At the OFR2 level, a Pb-for-Rh substitution (PbRh) in Cr3Si-type RhNb3 (1/8 substitution) shows a DOS near EF (about ±0.4 eV) of 0.943 states/eV per atom.

At the mBEEF level, In substituting for Ge (5-fold site) in Y2TaPt4Ge3 (C222) (1 in 9) shows a DOS near EF (about ±0.4 eV) of 0.549 states/eV per atom.

At the HSE level, a neutral Ca-site vacancy (VCa) (site 3 of 3) in monoclinic Zn6Ca5Sr (C2/m) (cell size N_atoms = 36) shows a DOS near EF (about ±0.4 eV) of 0.613 states/eV per atom.

According to r²SCAN, a Sb-for-Sn substitution (SbSn) in tetragonal Rh3BSn (I4/mcm) (1/6 substitution) has a DOS near EF (about ±0.4 eV) of 0.441 states/eV per atom.